[RPBE//rev-vdW-DF2] SiHOCH(CH₃)₂ adsorbate on the silicon-terminated (111) face of TiSi₂ in the C54 structure (remark: the same calculation in rev-vdW-DF2 missed its lab check): formation energy (against CH4(g), H2O(g), SiH4(g) and H2(g)) = 2.01 eV
[optB88-vdW//rev-vdW-DF2] surface-bound O atom on Al-terminated RuAl(100) (remark: the same calculation in rev-vdW-DF2 missed its lab check): formation energy (against H2O(g) and H2(g)) = -1.30 eV
[r²SCAN] substitutional Cl at the O site in a-InGaZnO with In:Ga:Zn = 1:1:4, at an O site originally bonded to Zn at 1.94 Å, Zn at 1.99 Å, Zn at 2.01 Å, Zn at 2.02 Å, Fermi level at the conduction band minimum, against ½Cl2 and ½O2 (remark: a learned potential made the glass; not checked against measurements; one site in one model; may include the glass's own relaxation; in a larger cell the conduction band may take its electrons): formation energy (charge -1) = 2.70 eV
[RPBE//rev-vdW-DF2] cyclo[C(CH)CHCHCHCH] adsorbed on Rh(111) (remark: the same calculation in rev-vdW-DF2 missed its lab check): formation energy (against CH4(g) and H2(g)) = 7.48 eV
[optB88-vdW//rev-vdW-DF2] CCHCCHCO* on Ni(111) (remark: the same calculation in rev-vdW-DF2 missed its lab check): formation energy (against CH4(g), H2O(g) and H2(g)) = 6.39 eV
[HSE06 (relaxed in HSE06)] O-site N dopant in low-density a-InGaZnO₄ (5.53 g/cc), at an O site originally bonded to Ga at 1.81 Å, Ga at 1.90 Å, In at 2.14 Å, Fermi level at the conduction band minimum, against ½N2 and ½O2 (remark: a learned potential made the glass; not checked against measurements, and a related check on crystals missed; one site in one model): formation energy (charge +1) = 5.97 eV, formation energy (charge 0) = 4.62 eV, formation energy (charge -1) = 4.02 eV
[rev-vdW-DF2] P2 on Ni/Si-terminated NiSi(111) (remark: this method missed its lab check): formation energy (against PH3(g) and H2(g)) = -1.77 eV
[HSE] an interstitial O2 molecule in amorphous In-Ga-Zn oxide (In:Ga:Zn = 1:4:1), at a site beside a void where it rests at charge 0 as a triplet O2 molecule, with O bonded to Zn at 2.37 Å, and O bonded to Zn at 2.50 Å, Fermi level at the conduction band minimum, against O2 gas (remark: a learned potential made the glass; not checked against measurements, and a related check on crystals missed; without dispersion; one site in one model): formation energy (charge 0) = 0.89 eV, formation energy (charge -1) = -0.12 eV, formation energy (charge -2) = -0.40 eV
[rev-vdW-DF2] CN* on Ir(211) (remark: this method missed its lab check): formation energy (against CH4(g), NH3(g) and H2(g)) = 1.57 eV
[RPBE//rev-vdW-DF2] SiI(ads) on TiSi(210) (Si-term., b < c < a) (remark: the same calculation in rev-vdW-DF2 missed its lab check): formation energy (against SiH4(g), HI(g) and H2(g)) = -0.62 eV
[optB88-vdW//rev-vdW-DF2] Ir(CH3NC(CH2)NCH3) adsorbed on Si-terminated IrSi(011) (axes b < a < c) (remark: the same calculation in rev-vdW-DF2 missed its lab check): formation energy (against Ir(s), CH4(g), NH3(g) and H2(g)) = 3.72 eV
[RPBE//rev-vdW-DF2] Sc(C₂H₅)I₂ on Al/Sc-terminated Al₃Sc(111) (remark: the same calculation in rev-vdW-DF2 missed its lab check): formation energy (against Sc(s), CH4(g), HI(g) and H2(g)) = -2.73 eV
[rev-vdW-DF2] SiHOCH(CH2N(CH3)2)(CH3) adsorbed on Si-terminated NiSi2(111) (remark: this method missed its lab check): formation energy (against CH4(g), NH3(g), H2O(g), SiH4(g) and H2(g)) = 2.90 eV
[HSE06 (relaxed in HSE06)] Cl-doped amorphous Ga-Zn-O (one Cl_O, Ga:Zn = 1:1), at an O site originally bonded to Ga at 1.83 Å, Ga at 1.84 Å, Zn at 1.98 Å, Fermi level at the conduction band minimum, against ½Cl2 and ½O2 (remark: a learned potential made the glass; not checked against measurements; one site in one model; the ion has left its site, so it's more like an interstitial near a neutral vacancy): formation energy (charge -1) = 2.86 eV
[optB88-vdW//rev-vdW-DF2] OH adsorbed on the (110) face of molybdenum already covered with 2.3 cyclopentadienyl ligands per square nanometer, 1.75 nm² cell (remark: the same calculation in rev-vdW-DF2 missed its lab check on clean surfaces): formation energy (against H2O(g) and H2(g)) = -1.36 eV
[rev-vdW-DF2] adsorbed cyclo[C(CH₂CH₃)(SiI)CHCHCHCH] on the Si-terminated CoSi₂(111) surface (remark: this method missed its lab check): formation energy (against CH4(g), SiH4(g), HI(g) and H2(g)) = 4.98 eV